DFT results

formula, space group, case, functional, remark, result
OH-terminated α-cristobalite SiO2(101) with 4.9 single Si-OH groups per nm², -, "gain peak (mostly the O-H stretch of hydrogen-bonded OH bonded to Si; the lower in wavenumber of 2 such) in the infrared difference spectrum (after less before, reacting groups only, field normal to the surface, 20 cm-1 line width) of the step O-H* + SiPh(OMe)3 → O-SiPh(OMe)2* + MeOH, 1.6 nm² surface cell", r2SCAN+rVV10, not checked against measurements; the product may have lower forms, "IR intensity gain per cell, expressed as a single line of equal peak height 250 km/mol"
ZrHfO4, P-1, "Pb-for-Hf substitution (PbHf), alloy with an ordered atomic arrangement", r2SCAN with HSE06 band edges, -, "ZPL energy for hole capture by the -2 charge state 2.93 eV; Franck–Condon shift for hole capture at charge -2 0.84 eV; ⟨ħω⟩ (h⁺ capture, initial q = -2) 65 meV; lower limit on the Huang–Rhys factor for hole capture by a center of charge -2 12.8; classical nonradiative hole-trapping barrier (defect charge -2 before capture) 1.30 eV; luminescence band width at 300 K for capture of a hole by the defect with charge -2 0.60 eV"
gas-phase oxidative addition Mo(CH2CHCH2)Cp(CO) + SiH2Cl2 → Mo(CH2CHCH2)(SiH2Cl)CpCl(CO), -, -, PW6B95-D3(BJ)//ωB97X-D3(BJ), the same calculation in ωB97M-V missed its lab check on transition metals' reaction enthalpies, ΔH_rxn at 298 K -100.0 kJ/mol
"layered hexagonal ZnO doped with 50 cat% Mg, held flat", -, "pinned to the wurtzite polymorph's (0001) surface mesh, biaxial in-plane strain of +2%, cation disorder from a single Zn24Mg24O48 SQS", LDA, not checked against measurements, unit-cell parameter a 3.280 Å; unit-cell dimension along the c axis 4.443 Å
bare Ru(0001), -, "S atom (in C6H5S; bonded to C, and to 2 Ru of the surface) of reacted PhSH (split into C6H5S (on Ru) and H (on Ru)), coverage 0.99 per nm²", r2SCAN+rVV10, other products may be lower, d_S-C 1.82 Å; min. S-Ru bond length (to surface) 2.38 Å; distance from S to the farthest surface Ru atom bonded to it 2.41 Å; perpendicular height above the outermost heavy atom of the adsorbate-free substrate 2.0 Å
TS for the gas-phase reaction of WF6 with cyclo[OSiH2OSiH2OSiH2OSiH2] to give W(OSiH2OSiH2OSiH2OSiH2F)F5, -, singlet path; second reactant: a molecular model of a siloxane ring of four Si; surface modeled: silica, ωB97X-D3(BJ), -, breaking tungsten–fluorine bond distance 2.11 Å; Mayer bond index of the breaking W···F bond 0.46; breaking silicon–oxygen bond distance 1.90 Å; Mayer bond index of the breaking Si···O bond 0.57; length of the forming W–O bond 2.03 Å; Mayer bond index for the forming W-O bond 0.68
polar orthorhombic (Pca21) HfO2 with Mg on 3.12% of the cation sites and compensating vacancies on 1.56% of the O sites, -, "(001) film at -3% biaxial strain, one quasi-random Hf31MgO63 cell", LDA, not checked against measurements, unit-cell parameter a 5.019 Å; b 4.826 Å; unit-cell dimension along the c axis 5.118 Å
gaseous CNMe, -, name: methyl isocyanide, PBE0-D3(BJ)//ωB97X-D3(BJ), -, IE_v 11.24 eV; adiabatic ionisation energy 11.18 eV
O interstitial in amorphous In-Ga-O (In:Ga = 2:1), -, "site geometry at q = 0: peroxide, O(1)–Ga 1.96, 2.23 Å, O(2)–Ga 1.96 Å, O(2)–In 2.28 Å", DD-PBE0, "a learned potential made the glass; not checked against measurements, and a related check on crystals missed; a single hole may be bound too weakly; one site in one model", E_CBM - E(-/0) 0.82 eV; E_CBM - E(2-/-) 1.34 eV; E(-/0) - E_VBM 2.39 eV; E(2-/-) - E_VBM 1.87 eV
"O atom transfer from adsorbed WOI to the Si-terminated (112) surface of tetragonal WSi2, leaving WI*", -, -, RPBE//rev-vdW-DF2, this method puts whole depositions too far uphill; the surface itself rearranges, reaction energy with each species adsorbed separately 0.06 eV
bixbyite In2O3, -, "C–Zn defect pair (CO–ZnIn), charge +3, C1 symmetry, atom: the defect's C, with 2 O and 1 Zn as neighbours", r2SCAN, -, Einstein frequency along the stiffest axis (all other atoms fixed) 1121 1/cm; second-highest vibrational wavenumber from the single-atom partial Hessian (all other atoms frozen) 1060 1/cm; Einstein-oscillator wavenumber ν̃_E for one atom vibrating along its axis of smallest force constant in an otherwise rigid lattice 356 1/cm
gas-phase DI channel e⁻ + POI2 → 2e⁻ + POI⁺ + I, -, -, B2GP-PLYP-D3(BJ)//ωB97X-D3(BJ), not checked against measurements, thermodynamic threshold energy at 0 K 10.21 eV